Calculated properties

compound, space group, case, theory, shear modulus [GPa], Young's modulus [GPa]
CuAgZn2, Fm-3m, -, r²SCAN, 25, 69
NiCoO2, R-3m, -, r²SCAN+U, 93, 242
KBaAl4Si4, P4/mmm, -, r²SCAN, 17, 43
WRe2Ni2Os, Pmma, -, r²SCAN, 144, 379
KPt3AlO8, R-3m, -, r²SCAN, 32, 80
ScCuGe, F-43m, no spin, r²SCAN, 65, 162
NbVW2, Fm-3m, -, r²SCAN, 69.7, 191
B2 GdAl, -, -, r²SCAN, 36, 90
NbCrAs, Pnma, -, GGA-PBE, 89, 230
V3Mn3B2C, P-62m, -, GGA-PBE, 205, 499
NaSbO2(OH)2, P21/c, -, r²SCAN+rVV10, 60, 146
HfTa4As4, I4/m, -, r²SCAN, 69, 176
Li2NdTl, Fm-3m, -, r²SCAN, 32.3, 78
HgCoAlO4, Imma, -, GGA-PBE, 53, 144
Pa2AsSe, R-3m, -, r²SCAN, 33, 90
CrBe3, Pm-3m, -, r²SCAN, 146, 339
EuNi4B, P6/mmm, -, r²SCAN, 70, 183
Tl2HgTe4, I-42d, no spin, r²SCAN+rVV10, 6, 18
NpZrC2, P4/nmm, -, r²SCAN, 93, 234
Mn4Fe6C, Cmmm, -, r²SCAN, 69, 179
LiRh2In, Fm-3m, -, r²SCAN, 48, 129
Gd2Pt, Pnma, -, r²SCAN, 20, 55
Sc4Ni5Ga3, Pm, -, GGA-PBE, 32.4, 89
YbIn2Se4, Cccm, -, r²SCAN+rVV10, 18, 48